First-principles data

amorphous In-Ga-O with In:Ga = 1:5, H atom (neighbours Ga at 1.84 Å (which has 5 O); nearest O at 2.57 and 2.64 Å; H at 0.884 Å) at an O vacancy holding two H (charge +1; as H2; the missing O was bonded to 3 Ga; nearest metals Ga at 2.2 Å, Ga at 2.2 Å, Ga at 2.5 Å, In at 3.5 Å and Ga at 3.7 Å) by HSE06 on r2SCAN geometries (remark: a learned potential made the glass; it may ionize in a larger cell; this form is never the stable one in HSE06) → s-orbital spin population in the atom's PAW sphere 0.045 electrons
amorphous 1:3:6 indium-gallium-zinc oxide, Zn atom (neighbours O at 1.90, 1.97 and 1.98 Å; nearest metal Ga at 2.79 Å; 1.99 Å from the defect) at an O vacancy (charge +1; the missing O was bonded to 1 Ga and 3 Zn; nearest metals Ga at 1.6 Å, Zn at 2.0 Å, Zn at 2.0 Å, Zn at 2.6 Å and Zn at 3.5 Å) by LAK on r2SCAN geometries (remark: a learned potential made the glass; this form is never the stable one in HSE06) → s-orbital spin population in the atom's PAW sphere 0.016 electrons, spin-up minus spin-down p occupancy of the atom's PAW sphere 0.032 electrons, net spin of d character in the atom's projector augmented-wave sphere 0.024 electrons
amorphous Ga-Zn-O with Ga:Zn = 1:5, Zn atom (neighbours O at 1.93, 1.95, 1.96 and 2.00 Å; nearest metal Ga at 2.96 Å; 2.84 Å from the defect) at an O vacancy (charge +1; the missing O was bonded to 1 Ga and 2 Zn; nearest metals Ga at 1.8 Å, Zn at 1.9 Å, Zn at 2.6 Å, Zn at 2.8 Å and Zn at 2.9 Å) by LAK on r2SCAN geometries (remark: a learned potential made the glass; this form is never the stable one in HSE06) → s-orbital spin population in the atom's PAW sphere -0.002 electrons, spin-up minus spin-down p occupancy of the atom's PAW sphere -0.003 electrons, net spin of d character in the atom's projector augmented-wave sphere 0.002 electrons
amorphous 2:3:1 indium-gallium-zinc oxide, In atom (neighbours O at 2.10, 2.11, 2.14, 2.16, 2.31 and 2.37 Å; nearest metal In at 2.99 Å; 4.02 Å from the defect) at an O vacancy holding one H (charge 0; as H on metal; the missing O was bonded to 2 In, 1 Ga and 1 Zn; nearest metals In at 1.9 Å, In at 2.0 Å, In at 2.6 Å, In at 2.8 Å and Ga at 3.4 Å) by LAK on r2SCAN geometries (remark: a learned potential made the glass; this form is never the stable one in HSE06) → s-orbital spin population in the atom's PAW sphere 0.002 electrons, spin-up minus spin-down p occupancy of the atom's PAW sphere 0.000 electrons, net spin of d character in the atom's projector augmented-wave sphere 0.000 electrons
amorphous In-Zn-O with In:Zn = 1:2, In atom (neighbours O at 2.08, 2.09, 2.22 and 2.27 Å; nearest metal Zn at 2.97 Å; 1.92 Å from the defect) with the most spin in its sphere at an O vacancy holding one H (charge 0; as H on metal; the missing O was bonded to 1 In and 3 Zn; nearest metals In at 1.9 Å, Zn at 1.9 Å, In at 2.4 Å, In at 2.6 Å and Zn at 3.2 Å) by LAK on r2SCAN geometries (remark: a learned potential made the glass; it may ionize in a larger cell; this form is never the stable one in HSE06) → s-orbital spin population in the atom's PAW sphere 0.060 electrons, spin-up minus spin-down p occupancy of the atom's PAW sphere 0.047 electrons, net spin of d character in the atom's projector augmented-wave sphere 0.005 electrons
a-InGaZnO₄ (low density, 5.24 g/cc), Zn atom (neighbours O at 1.86, 1.94, 2.14 and 2.17 Å; H at 1.76 Å; nearest metal Zn at 2.87 Å; 1.76 Å from the defect) at interstitial H (charge 0; as H on metal; nearest metals Zn at 1.8 Å, Ga at 3.1 Å, Zn at 3.2 Å, In at 3.2 Å and In at 3.3 Å) by HSE06 on r2SCAN geometries (remark: a learned potential made the glass; this form is never the stable one in HSE06) → s-orbital spin population in the atom's PAW sphere -0.017 electrons, spin-up minus spin-down p occupancy of the atom's PAW sphere 0.015 electrons, net spin of d character in the atom's projector augmented-wave sphere 0.071 electrons
amorphous In-Ga-O with In:Ga = 1:1, Ga atom (neighbours O at 1.82, 1.85, 1.88 and 1.94 Å; nearest metal Ga at 2.94 Å; 4.19 Å from the defect) at interstitial H (charge 0; as H on metal; nearest metals Ga at 1.9 Å, Ga at 2.5 Å, In at 2.7 Å, Ga at 2.7 Å and In at 2.7 Å) by HSE06 on r2SCAN geometries (remark: a learned potential made the glass; this form is never the stable one in HSE06) → s-orbital spin population in the atom's PAW sphere 0.002 electrons, spin-up minus spin-down p occupancy of the atom's PAW sphere 0.004 electrons, net spin of d character in the atom's projector augmented-wave sphere 0.001 electrons
amorphous In-Ga-Zn oxide (In:Ga:Zn = 3:2:1), In atom (neighbours O at 2.11, 2.12, 2.17, 2.17 and 2.21 Å; nearest metal Ga at 3.06 Å; 2.15 Å from the defect) at an O vacancy (charge +1; the missing O was bonded to 1 In and 2 Ga; nearest metals In at 2.1 Å, Ga at 2.2 Å, Ga at 2.4 Å, Ga at 3.2 Å and In at 3.8 Å) by DFT (r2SCAN) (remark: a learned potential made the glass; this form is never the stable one in HSE06) → s-orbital spin population in the atom's PAW sphere 0.003 electrons, spin-up minus spin-down p occupancy of the atom's PAW sphere 0.003 electrons, net spin of d character in the atom's projector augmented-wave sphere 0.002 electrons
amorphous 1:3:2 indium-gallium-zinc oxide, Ga atom (neighbours O at 1.82, 1.87 and 1.90 Å; H at 1.73 Å; nearest metal Ga at 2.59 Å; 1.63 Å from the defect) at an O vacancy holding one H (charge 0; as H on metal; the missing O was bonded to 2 Ga and 1 Zn; nearest metals Ga at 1.6 Å, Ga at 1.9 Å, Zn at 2.2 Å, Ga at 3.2 Å and Ga at 3.3 Å) by LAK on r2SCAN geometries (remark: a learned potential made the glass; this form is never the stable one in HSE06) → s-orbital spin population in the atom's PAW sphere 0.006 electrons, spin-up minus spin-down p occupancy of the atom's PAW sphere 0.028 electrons, net spin of d character in the atom's projector augmented-wave sphere 0.023 electrons
amorphous 3:1:1 indium-gallium-zinc oxide, In atom (neighbours O at 2.11, 2.12, 2.15 and 2.16 Å; nearest metal Zn at 3.28 Å; 2.1 Å from the defect) with the most spin in its sphere at an O vacancy holding one H (charge 0; as H on metal; the missing O was bonded to 3 In; nearest metals In at 2.0 Å, In at 2.1 Å, In at 2.1 Å, Ga at 3.5 Å and In at 3.8 Å) by HSE06 on r2SCAN geometries (remark: a learned potential made the glass; it may ionize in a larger cell; this form is never the stable one in HSE06) → s-orbital spin population in the atom's PAW sphere 0.171 electrons, spin-up minus spin-down p occupancy of the atom's PAW sphere 0.072 electrons, net spin of d character in the atom's projector augmented-wave sphere 0.011 electrons
amorphous Ga2O3, Ga atom (neighbours O at 1.81, 1.83, 1.84 and 2.02 Å; nearest metal Ga at 2.88 Å; 4.67 Å from the defect) at an O vacancy holding one H (charge 0; as H on metal; the missing O was bonded to 3 Ga; nearest metals Ga at 1.8 Å, Ga at 2.0 Å, Ga at 2.6 Å, Ga at 2.7 Å and Ga at 3.0 Å) by DFT (r2SCAN) (remark: a learned potential made the glass; it may ionize in a larger cell; this form is never the stable one in HSE06) → s-orbital spin population in the atom's PAW sphere 0.009 electrons, spin-up minus spin-down p occupancy of the atom's PAW sphere 0.008 electrons, net spin of d character in the atom's projector augmented-wave sphere 0.003 electrons
amorphous In-Zn-O with In:Zn = 1:5, Zn atom (neighbours O at 1.93, 1.93, 2.03 and 2.04 Å; nearest metal Zn at 2.82 Å; 4.08 Å from the defect) at an O vacancy holding two H (charge +1; as two H on metals; the missing O was bonded to 4 Zn; nearest metals Zn at 1.8 Å, Zn at 1.9 Å, Zn at 2.3 Å, Zn at 2.4 Å and Zn at 3.1 Å) by LAK on r2SCAN geometries (remark: a learned potential made the glass; the structure isn't a minimum in HSE06; this form is never the stable one in HSE06) → s-orbital spin population in the atom's PAW sphere -0.002 electrons, spin-up minus spin-down p occupancy of the atom's PAW sphere 0.003 electrons, net spin of d character in the atom's projector augmented-wave sphere 0.015 electrons
amorphous 2:1:2 indium-gallium-zinc oxide, In atom (neighbours O at 2.03, 2.13, 2.17 and 2.35 Å; nearest metal In at 3.00 Å; 2.27 Å from the defect) with the most spin in its sphere at an O vacancy (charge +1; the missing O was bonded to 2 In and 2 Zn; nearest metals In at 2.3 Å, In at 2.3 Å, Zn at 2.7 Å, Zn at 3.1 Å and In at 3.7 Å) by DFT (r2SCAN) (remark: a learned potential made the glass; it may ionize in a larger cell; this form is never the stable one in HSE06) → s-orbital spin population in the atom's PAW sphere 0.117 electrons, spin-up minus spin-down p occupancy of the atom's PAW sphere 0.060 electrons, net spin of d character in the atom's projector augmented-wave sphere -0.002 electrons
amorphous 5:1:6 indium-gallium-zinc oxide, Ga atom (neighbours O at 1.86, 1.87 and 1.88 Å; nearest metal Zn at 2.79 Å; 1.86 Å from the defect) with the most spin in its sphere at an O vacancy (charge +1; the missing O was bonded to 1 In, 1 Ga and 1 Zn; nearest metals Zn at 1.7 Å, Ga at 1.9 Å, In at 2.7 Å, Zn at 3.3 Å and Zn at 3.3 Å) by HSE06 on r2SCAN geometries (remark: a learned potential made the glass; it may ionize in a larger cell; this form is never the stable one in HSE06) → s-orbital spin population in the atom's PAW sphere 0.085 electrons, spin-up minus spin-down p occupancy of the atom's PAW sphere 0.094 electrons, net spin of d character in the atom's projector augmented-wave sphere 0.010 electrons
amorphous 1:1:2 indium-gallium-zinc oxide, O atom (neighbours Zn at 1.96 Å (which has 4 O), Zn at 1.97 Å (4 O), Zn at 2.00 Å (5 O), Zn at 2.03 Å (5 O); 2.54 Å from the defect) at interstitial H (charge 0; as H on metal; nearest metals Zn at 1.8 Å, Zn at 2.4 Å, Zn at 2.4 Å, Zn at 2.7 Å and Zn at 3.1 Å) by DFT (r2SCAN) (remark: a learned potential made the glass; this form is never the stable one in HSE06) → s-orbital spin population in the atom's PAW sphere 0.004 electrons, spin-up minus spin-down p occupancy of the atom's PAW sphere 0.071 electrons
amorphous 1:4:1 indium-gallium-zinc oxide, O atom (neighbours Zn at 1.89 Å (which has 4 O), Ga at 2.03 Å (5 O), Ga at 2.29 Å (5 O); H at 0.995 Å; 1.0 Å from the defect) at interstitial H (charge 0; as a hydroxyl; nearest metals Ga at 2.1 Å, Ga at 2.4 Å, Zn at 2.4 Å, Ga at 2.6 Å and Ga at 3.3 Å) by LAK on r2SCAN geometries (remark: a learned potential made the glass; it may ionize in a larger cell; this form is never the stable one in HSE06) → s-orbital spin population in the atom's PAW sphere 0.008 electrons, spin-up minus spin-down p occupancy of the atom's PAW sphere 0.066 electrons
amorphous In-Ga-Zn oxide (In:Ga:Zn = 4:2:3), In atom (neighbours O at 2.02, 2.06, 2.07 and 2.19 Å; nearest metal In at 3.14 Å; 4.83 Å from the defect) at an O vacancy (charge +1; the missing O was bonded to 1 In, 1 Ga and 1 Zn; nearest metals In at 1.5 Å, Zn at 2.1 Å, Zn at 2.8 Å, Ga at 3.2 Å and Ga at 3.4 Å) by DFT (r2SCAN) (remark: a learned potential made the glass; this form is never the stable one in HSE06) → s-orbital spin population in the atom's PAW sphere 0.004 electrons, spin-up minus spin-down p occupancy of the atom's PAW sphere 0.003 electrons, net spin of d character in the atom's projector augmented-wave sphere 0.001 electrons
amorphous 3:1:2 indium-gallium-zinc oxide, In atom (neighbours O at 2.12, 2.16, 2.17, 2.22, 2.24 and 2.27 Å; nearest metal Zn at 3.23 Å; 4.0 Å from the defect) at interstitial H (charge 0; as H on metal; nearest metals Zn at 1.9 Å, In at 2.0 Å, Ga at 2.6 Å, In at 2.9 Å and Zn at 3.0 Å) by HSE06 on r2SCAN geometries (remark: a learned potential made the glass; the structure isn't a minimum in HSE06; this form is never the stable one in HSE06) → s-orbital spin population in the atom's PAW sphere -0.002 electrons, spin-up minus spin-down p occupancy of the atom's PAW sphere -0.001 electrons, net spin of d character in the atom's projector augmented-wave sphere 0.001 electrons
amorphous 2:1:3 indium-gallium-zinc oxide, In atom (neighbours O at 2.12, 2.12, 2.25, 2.27, 2.30 and 2.31 Å; nearest metal Zn at 3.10 Å; 5.13 Å from the defect) at an O vacancy (charge +1; the missing O was bonded to 1 In, 1 Ga and 1 Zn; nearest metals Ga at 2.0 Å, Zn at 2.2 Å, In at 2.3 Å, In at 2.9 Å and Zn at 3.2 Å) by HSE06 on r2SCAN geometries (remark: a learned potential made the glass; this form is never the stable one in HSE06) → s-orbital spin population in the atom's PAW sphere 0.004 electrons, spin-up minus spin-down p occupancy of the atom's PAW sphere 0.001 electrons, net spin of d character in the atom's projector augmented-wave sphere 0.001 electrons
amorphous Ga-Zn-O with Ga:Zn = 1:1, Zn atom (neighbours O at 1.98, 2.00, 2.04 and 2.05 Å; H at 2.03 Å; nearest metal Ga at 2.82 Å; 1.9 Å from the defect) at an O vacancy holding one H (charge 0; as H on metal; the missing O was bonded to 2 Ga and 1 Zn; nearest metals Zn at 1.9 Å, Ga at 1.9 Å, Ga at 2.3 Å, Zn at 3.3 Å and Ga at 3.3 Å) by HSE06 on r2SCAN geometries (remark: a learned potential made the glass; this form is never the stable one in HSE06) → s-orbital spin population in the atom's PAW sphere 0.002 electrons, spin-up minus spin-down p occupancy of the atom's PAW sphere 0.002 electrons, net spin of d character in the atom's projector augmented-wave sphere 0.003 electrons
amorphous In-Ga-Zn oxide (In:Ga:Zn = 4:1:1), In atom (neighbours O at 2.12, 2.19, 2.20, 2.28, 2.30 and 2.31 Å; nearest metal Ga at 3.13 Å; 3.01 Å from the defect) at interstitial H (charge 0; as H on metal; nearest metals In at 2.2 Å, In at 2.6 Å, Ga at 2.6 Å, In at 2.7 Å and In at 3.0 Å) by DFT (r2SCAN) (remark: a learned potential made the glass; the structure isn't a minimum in HSE06; this form is never the stable one in HSE06) → s-orbital spin population in the atom's PAW sphere -0.001 electrons, spin-up minus spin-down p occupancy of the atom's PAW sphere -0.001 electrons, net spin of d character in the atom's projector augmented-wave sphere 0.000 electrons
amorphous 2:1:1 indium-gallium-zinc oxide, O atom (neighbours Ga at 1.92 Å (which has 4 O), Zn at 2.00 Å (4 O), In at 2.14 Å (4 O), Zn at 2.24 Å (5 O); 2.98 Å from the defect) at an O vacancy (charge +1; the missing O was bonded to 3 In and 1 Zn; nearest metals In at 1.9 Å, Zn at 2.2 Å, In at 2.3 Å, In at 2.4 Å and Ga at 3.3 Å) by HSE06 on r2SCAN geometries (remark: a learned potential made the glass; this form is never the stable one in HSE06) → s-orbital spin population in the atom's PAW sphere 0.006 electrons, spin-up minus spin-down p occupancy of the atom's PAW sphere 0.075 electrons
amorphous In-Ga-Zn oxide (In:Ga:Zn = 1:2:1), Ga atom (neighbours O at 1.85, 1.86, 1.89 and 1.90 Å; nearest metal Zn at 2.79 Å; 2.99 Å from the defect) at interstitial H (charge 0; as H on metal; nearest metals Zn at 1.8 Å, Ga at 2.5 Å, Ga at 2.9 Å, Ga at 3.0 Å and Ga at 3.1 Å) by LAK on r2SCAN geometries (remark: a learned potential made the glass; this form is never the stable one in HSE06) → s-orbital spin population in the atom's PAW sphere -0.001 electrons, spin-up minus spin-down p occupancy of the atom's PAW sphere -0.001 electrons, net spin of d character in the atom's projector augmented-wave sphere 0.000 electrons
amorphous Ga-Zn-O with Ga:Zn = 2:1, H atom (neighbours Zn at 1.74 Å (which has 4 O), Zn at 1.79 Å (3 O), Zn at 2.07 Å (4 O); nearest O at 2.46 and 2.54 Å) at interstitial H (charge 0; as H on metal; nearest metals Zn at 1.7 Å, Zn at 1.8 Å, Zn at 2.1 Å, Ga at 3.3 Å and Ga at 3.5 Å) by DFT (r2SCAN) (remark: a learned potential made the glass; this form is never the stable one in HSE06) → s-orbital spin population in the atom's PAW sphere 0.112 electrons